Hf2Ti3CN4 (R3m), neutral Ti-on-Hf antisite (next to 3 C and 3 N), 40-atom cell; DFT (PBEsol); DOS within ~0.4 eV of E_F: 0.349 states/eV per atom
Ge2N2O(010) surface (Cmc2_1), thickness t = 11.7 Å; DFT (PBE); electron affinity: 4.89 eV
MgAg2La, (110) film, about 10 Å thick (on the ordered crystal's own axes), with Ca for the outermost La; DFT (r2SCAN); DOS within ~0.2 eV of E_F: 0.552 states/eV per atom
ordered Ge0.75Si0.25(11-20) surface (R3m), H-terminated 4.0 Å slab; DFT (r2SCAN); theoretical min. direct gap: 2.382 eV
CsLaSi4 (C2221); PET-OMat-S (machine-learned potential); ΔH_f: -0.09 eV atom⁻¹
A15 Mo3Al; DFT (LDA); bulk modulus B: 248 GPa
TlGaSeTe(100) surface (P4/mbm), thickness t = 8.5 Å; HSE06@PBE; electron affinity: 4.63 eV
InGaPAs (Pm), Ge substituting for As (site 2 of 3), 1 in 6; DFT (PBE); energy of substitution: 1.08 eV